formula; space group; functional; result; experimental value
lanthanum aluminum germanide (LaAlGe); I41md, No. 109; DFT-PBE; "mass density 5.58 g/cm^3; energy relative to the most stable decomposition products -63 meV atom⁻¹; cohesive energy 4.51 eV per atom; Fermi-level density of states 0.16 per eV per atom"; -
vacancy-ordered double perovskite ZrCs2Br6; -; rev-vdW-DF2; "mass density 4.40 g/cm^3; energy relative to the most stable decomposition products -92 meV atom⁻¹"; -
lead hafnium oxide (PbHfO3); Pbam, No. 55; DFT-r2SCAN; "mass density 10.22 g/cm^3; energy relative to the most stable decomposition products 19 meV atom⁻¹; cohesive energy 6.30 eV per atom"; -
TiBH; R-3m, No. 166; DFT-PBEsol; "mass density 4.30 g/cm^3; Fermi-level density of states 0.17 per eV per atom"; -
tetragonal AlPt3; P4/mbm, No. 127; DFT-r2SCAN; "mass density 17.23 g/cm^3; energy relative to the most stable decomposition products -37 meV atom⁻¹; cohesive energy 5.89 eV per atom; Fermi-level density of states 0.51 per eV per atom"; AlPt3 (phase not stated): density = 17.453 g/cm³ (X-ray)
intermetallic ThAuPb; F-43m, No. 216; DFT-r2SCAN; "mass density 12.36 g/cm^3; energy relative to the most stable decomposition products 75 meV atom⁻¹; cohesive energy 4.61 eV per atom; Fermi-level density of states 0.76 per eV per atom"; -
cobalt titanium telluride (CoTiTe); F-43m, No. 216; r2SCAN+rVV10; "mass density 7.73 g/cm^3; cohesive energy 4.51 eV per atom; Fermi-level density of states 1.15 per eV per atom"; -
rubidium cadmium oxide (Rb4CdO3); Cc, No. 9; DFT-r2SCAN; "mass density 4.16 g/cm^3; cohesive energy 2.75 eV per atom"; -
potassium platinum germanide (KPtGe3); I4mm, No. 107; r2SCAN+rVV10; "mass density 7.29 g/cm^3; energy relative to the most stable decomposition products 16 meV atom⁻¹; cohesive energy 4.15 eV per atom; Fermi-level density of states 0.37 per eV per atom"; -
intermetallic BaAu5; P6/mmm, No. 191; DFT-r2SCAN; "mass density 13.96 g/cm^3; energy relative to the most stable decomposition products -39 meV atom⁻¹; cohesive energy 3.68 eV per atom; Fermi-level density of states 0.48 per eV per atom"; -
lithium magnesium fluoride (LiMgF3); R-3, No. 148; DFT-r2SCAN; "mass density 2.92 g/cm^3; cohesive energy 4.72 eV per atom"; -
actinium nickel thorium nitride (AcNi2Th2N5); Immm, No. 71; DFT-PBEsol; "mass density 10.55 g/cm^3; Fermi-level density of states 0.35 per eV per atom"; -